optB88-vdW on rev-vdW-DF2 geometries gives an ordered monolayer of the thiol C11H24S (R-SH → RS* + ½ H2, R = undecyl) on Cu(111) (clean surface) (4.55 × 10¹⁴ molecules/cm², 1 per cell) (remark: this kind of calculation missed its lab check; without the metal adatoms that real thiolates bind; such changes were mostly too negative; noisy by about 0.05 eV) a ΔΦ of -1.07 eV.